Computed values

r2SCAN predicts that Mg₂SeS (space group P4̄m2) has a formation energy of -1.55 eV per atom. r²SCAN+U gives Mg₃Ga₂Se₆ (space group R3) a formation energy of -1.09 eV per atom. r2SCAN gives La₃Re₂O₁₀ (space group C2/m) a formation energy of -2.86 eV per atom. r2SCAN gives Li₃PdH₂ (space group P4/mmm) a formation energy of -0.33 eV per atom.